{"compound": "Na2FeOsO6", "space_group": "P21/c, no. 14", "method": "the RPA on formation and cohesion (on r2SCAN's orbitals)", "remark": "from ferromagnetic bcc Fe and O2 molecules", "RPA-calculated E_form [eV atom⁻¹]": -1.45}
{"compound": "Si3BC3S", "space_group": "P-3m1", "method": "r2SCAN+rVV10", "bulk modulus B_0 [GPa]": 108}